Computed values

With PET-OMat-S (machine-learned potential), we obtain for the CaGe2Pd4 (001) surface in P42/mnm (5.8 Å thin film) a γ_surf of 1.17 J m⁻².
Calculations on the AuBa4Pd (001) surface in C2/c (9.5 Å thin film) with optB88-vdW (remark: doubtful: it includes the strain energy of another functional's geometry) yield a γ_surf of 0.53 J m⁻².
With BEEF-vdW, we obtain for the AuLi2Sn2 (001) surface in I41/amd (9.8 Å thin film) (remark: doubtful: it includes the strain energy of another functional's geometry) a γ_surf of 0.90 J m⁻².
Calculations on the As4Ga4SZn (11-20) surface in R3m (7.9 Å thin film) with MACE-MPA-0 (machine-learned potential) yield a γ_surf of 0.52 J m⁻².
Calculations on the PtSrZn (100) surface in P4/nmm (10.8 Å thin film) with rev-vdW-DF2 (remark: doubtful: it includes the strain energy of another functional's geometry) yield a γ_surf of 0.94 J m⁻².
With PET-OMat-S (machine-learned potential), we obtain for the Bi2Cl2MgMnS4 (010) surface in C2/m (5.7 Å thin film) (remark: not the ground state) a γ_surf of 0.53 J m⁻².
With LDA, we obtain for the Co4Ga5Rh (110) surface in P4/mmm (8.2 Å thin film) (remark: doubtful: it includes the strain energy of another functional's geometry) a γ_surf of 1.92 J m⁻².
With rev-vdW-DF2, we obtain for the ordered Hf0.8Ti0.2C (100) surface in I4/m (3.6 Å thin film) (remark: doubtful: it includes the strain energy of another functional's geometry) a γ_surf of 2.85 J m⁻².